Calculated properties

Task: estimate the GGA-PBE result for the Sc₂Ta₂GaAs (110) surface (space group #22) (d_slab = 4.5 Å).
Answer: work function 3.83 eV

Q: What does GGA-PBEsol give for the Fe₄CoPt₅ (110) surface (space group #123) (d_slab = 5.7 Å)?
A: The work function is 5.13 eV.

Q: What does r²SCAN give for the TiS (112̄0) surface (space group #187) (d_slab = 8.1 Å)?
A: The work function is 3.55 eV.

Task: estimate the GGA-PBEsol result for the L12 Fe₃Ni (111) surface (d_slab = 4.0 Å).
Answer: work function 4.91 eV

Task: estimate the GGA-PBEsol result for a (001) film of HfTa₂Si₆ (film thickness ca. 13 Å, {0001} surface in the underlying hexagonal setting, Pt substitution at the outermost Si positions).
Answer: work function 4.93 eV

Task: estimate the rVV10 result for the Co₂Cu₂Al (110) surface (space group #44) (d_slab = 6.2 Å).
Answer: work function 4.92 eV

Task: estimate the GGA-PBEsol result for the (100) surface of Ni2CuSn (space group Ama2) (8.5 Å film).
Answer: work function 4.76 eV

Q: What does GGA-PBE give for the NiCu₂Al₃ (101̄0) surface (space group #164) (d_slab = 10.7 Å)?
A: The work function is 4.51 eV.

Measurements on Co (fcc, Fm-3m) find a work function of 5 eV.
Task: estimate the GGA-PBEsol result for the (111) surface of Co (space group Fm-3m) (12.0 Å film).
Answer: work function 5.21 eV

Q: What does GGA-PBE give for the (11-20) surface of TiWN (space group P3m1) (6.0 Å film)?
A: The work function is 3.56 eV.

In the lab, NiSi (Pnma) shows a work function of 4.84 eV (approximate value).
Task: estimate the GGA-PBE result for the (001) surface of MnP-type NiSi (space group Pnma) (5.6 Å film).
Answer: work function 4.34 eV

Q: What does r²SCAN give for a sheet of HfSn₂Te₂S₃Se (remark: doubtful)?
A: The work function is 5.39 eV.